Calculated properties

monoclinic hafnium oxide (P2_1/c), point defect La_Hf
functional: HSE06
nearest-neighbour La–O distance, charge state +1: 2.22 Å
displacement of La from the lattice site in charge state +1: 0.12 Å
nearest-neighbour La–O distance, charge state -1: 2.22 Å
displacement of La from the lattice site in charge state -1: 0.11 Å

trigonal yttrium oxyfluoride, point defect La_Y
functional: r2SCAN
remark: this charge state isn't settled
nearest-neighbour La–O distance, charge state +3: 2.31 Å
displacement of La from the lattice site in charge state +3: 0.44 Å
nearest-neighbour La–O distance, charge state +1: 2.32 Å
displacement of La from the lattice site in charge state +1: 0.04 Å
nearest-neighbour La–O distance, charge state -1: 2.36 Å
displacement of La from the lattice site in charge state -1: 0.07 Å

ceria (CeO2) (Fm-3m), La on Ce's site
functional: DD-RSH-CAM
nearest-neighbour La–O distance, charge state +3: 2.35 Å
displacement of La from the lattice site in charge state +3: 0.07 Å
nearest-neighbour La–O distance, charge state +2: 2.35 Å
displacement of La from the lattice site in charge state +2: 0.05 Å
nearest-neighbour La–O distance, charge state +1: 2.39 Å
displacement of La from the lattice site in charge state +1: 0.05 Å

ZnInGaO4 (indium gallium zinc oxide) (R3m), point defect La_In
functional: HSE06
remark: this charge state isn't settled
nearest-neighbour La–O distance, charge state 0: 2.37 Å
displacement of La from the lattice site in charge state 0: 0.01 Å

ZrO2 (Pca21), La on Zr's site
functional: r2SCAN
nearest-neighbour La–O distance, charge state +1: 2.31 Å
displacement of La from the lattice site in charge state +1: 0.24 Å
nearest-neighbour La–O distance, charge state 0: 2.30 Å
displacement of La from the lattice site in charge state 0: 0.16 Å

zincite (zinc oxide), point defect La_Zn
functional: HSE06
nearest-neighbour La–O distance, charge state +1: 2.23 Å
displacement of La from the lattice site in charge state +1: 0.02 Å

ferroelectric lithium tantalate (R3c), point defect La_Ta
functional: HSE06
nearest-neighbour La–O distance, charge state +4: 2.23 Å
displacement of La from the lattice site in charge state +4: 0.42 Å
nearest-neighbour La–O distance, charge state +2: 2.17 Å
displacement of La from the lattice site in charge state +2: 0.34 Å
nearest-neighbour La–O distance, charge state -2: 2.23 Å
displacement of La from the lattice site in charge state -2: 0.19 Å

rutile tin dioxide (P4_2/mnm), point defect La_Sn
functional: r2SCAN
nearest-neighbour La–O distance, charge state 0: 2.25 Å
displacement of La from the lattice site in charge state 0: 0.36 Å
nearest-neighbour La–O distance, charge state -1: 2.27 Å
displacement of La from the lattice site in charge state -1: 0.29 Å

ferroelectric LiNbO3 (R3c), La on Li's site
functional: r2SCAN
remark: this charge state isn't settled
nearest-neighbour La–O distance, charge state +1: 2.27 Å
displacement of La from the lattice site in charge state +1: 0.49 Å

ordered Hf0.5Zr0.5O2 (Cmmm), point defect La_Hf
functional: DD-RSH-CAM
nearest-neighbour La–O distance, charge state +1: 2.23 Å
displacement of La from the lattice site in charge state +1: 0.57 Å
nearest-neighbour La–O distance, charge state 0: 2.25 Å
displacement of La from the lattice site in charge state 0: 0.35 Å
nearest-neighbour La–O distance, charge state -1: 2.29 Å
displacement of La from the lattice site in charge state -1: 0.11 Å